Task: estimate the r²SCAN+rVV10 result for the band of the symmetric C-H stretch of CH3 bonded to C (one mode per cell) at the reacting site after the step O-SiMe3* + ZnEt2 → O-ZnEt* + SiMe3Et (earlier: SiMe3(NMe2) binds at O-H and loses NMe2 as HNMe2) on low-cristobalite SiO2(101) (single-silanol coverage: 4.9 nm⁻²) (lateral cell size 1.6 nm²) (remark: such values missed their lab check in r2SCAN+rVV10; the product may have lower forms).
Answer: harmonic frequency 3001 cm-1, band position with Morse anharmonic correction 2869 cm-1 and harmonic band position after H → D exchange 2157 cm-1